Calculated properties

Task: estimate the r2SCAN on r2SCAN+rVV10 geometries result for a free-standing (100) film of 4 cation layers cut from polar orthorhombic (Pca21) HfO2 (polar axis c, in-plane lattice relaxed, with areas as cut, bare) (remark: not checked against measurements).
Answer: bulk energy of the parent phase with respect to monoclinic P21/c bulk 61.7 meV per cation

Q: What does r2SCAN on r2SCAN+rVV10 geometries give for a freestanding (011)-oriented ZrO2 thin film 8 cation layers thick, cut from the ferroelectric orthorhombic Pca2_1 phase (polar axis c, with 1 × (O²⁻ added on the positive face and O²⁻ taken off on the negative face) per 38 Å² cell) (remark: not checked against measurements)?
A: The bulk energy of the parent phase with respect to monoclinic P21/c bulk is 50.0 meV per cation.

Q: What does one-shot HSE06 on r2SCAN+rVV10 orbitals and geometries give for a free-standing (110) film of 3 cation layers cut from monoclinic (P21/c) Hf0.5Zr0.5O2 (Hf and Zr in alternate planes, bare) (remark: not checked against measurements)?
A: The bulk energy of the parent phase with respect to monoclinic P21/c bulk is 0.1 meV per cation.